Computed values

Calculations on an O atom (bonded to 3 In; 3.82 Å from the defect) at interstitial H (charge -1; as H on metal; nearest metals In at 1.7 Å, In at 2.7 Å, In at 2.9 Å, In at 3.3 Å and In at 3.4 Å) in indium gallium oxide (amorphous, 2 In per 1 Ga) with HSE06 on r²SCAN geometries (remark: such values missed their lab check; a learned potential made the glass; usually not the lowest form at this charge; includes a lasting rearrangement of the glass) yield a ¹⁷O NMR quadrupolar coupling parameter C_Q of 5.36 MHz.

Calculations on an O atom (bonded to 4 Zn at 1.89 to 2.41 Å) in amorphous indium gallium zinc oxide with an atomic ratio of In:Ga:Zn = 1:1:4 (quenched sample no. 6, free of defects) with LAK on r²SCAN geometries (remark: such values missed their lab check; a learned potential made the glass) yield a ¹⁷O NMR quadrupolar coupling parameter C_Q of 1.96 MHz.

With LAK on r²SCAN geometries, we obtain for an O atom (bonded to 1 In and 2 Ga at 1.88 to 2.23 Å) in amorphous In-Ga oxide (In:Ga = 3:1) (defect-free, quenched sample 5) (remark: such values missed their lab check; a learned potential made the glass) a ¹⁷O NMR quadrupolar coupling parameter C_Q of 4.26 MHz.

With HSE06 on r²SCAN geometries, we obtain for an O atom (bonded to 1 In and 4 Zn; 2.88 Å from the defect) at interstitial H (charge +1; as a hydroxyl; nearest metals In at 2.5 Å, In at 2.6 Å, Ga at 2.6 Å, Zn at 2.7 Å and In at 2.7 Å) in amorphous indium gallium zinc oxide with an atomic ratio of In:Ga:Zn = 2:1:3 (remark: such values missed their lab check; a learned potential made the glass) a ¹⁷O NMR quadrupolar coupling parameter C_Q of -1.55 MHz.

With r²SCAN, we obtain for an O atom (bonded to 2 Ga and 1 Zn; 2.77 Å from the defect) at interstitial H (charge -1; as a hydroxyl; nearest metals Zn at 2.4 Å, Zn at 2.4 Å, Ga at 2.6 Å, In at 2.7 Å and Ga at 3.0 Å) in amorphous indium gallium zinc oxide with an atomic ratio of In:Ga:Zn = 1:3:6 (remark: such values missed their lab check; a learned potential made the glass; metals trap two of the electrons, and in HSE06 such forms are almost never as stable as charge +1; includes a lasting rearrangement of the glass) a ¹⁷O NMR quadrupolar coupling parameter C_Q of 5.39 MHz and an asymmetry parameter of the nuclear quadrupole interaction of 0.26.

With r²SCAN with semicore states, we obtain for an O atom (bonded to 4 In at 2.07 to 2.23 Å) in indium zinc oxide (amorphous, 5 In per 1 Zn) (quenched sample no. 3, free of defects) (remark: such values missed their lab check; a learned potential made the glass; the sign means little, as η is near 1) a ¹⁷O NMR quadrupolar coupling parameter C_Q of -1.46 MHz.

Calculations on an O atom (bonded to 2 In and 1 Ga; 1.71 Å from the defect) at interstitial H (charge +1; as a hydroxyl; nearest metals In at 2.4 Å, In at 2.6 Å, Ga at 3.0 Å, In at 3.1 Å and In at 3.3 Å) in amorphous In-Ga-Zn oxide (In:Ga:Zn = 3:2:1) with LAK on r²SCAN geometries (remark: such values missed their lab check; a learned potential made the glass) yield a ¹⁷O NMR quadrupolar coupling parameter C_Q of 1.38 MHz.

With LAK on r²SCAN geometries, we obtain for an O atom (bonded to 2 In and 1 Ga; 2.72 Å from the defect) at an O vacancy (charge 0; the missing O was bonded to 2 In, 1 Ga and 1 Zn; nearest metals Zn at 1.4 Å, In at 1.8 Å, In at 2.3 Å, Ga at 2.7 Å and Ga at 3.8 Å) in amorphous In-Ga-Zn oxide (In:Ga:Zn = 2:3:1) (remark: such values missed their lab check; a learned potential made the glass) a ¹⁷O NMR quadrupolar coupling parameter C_Q of 3.78 MHz.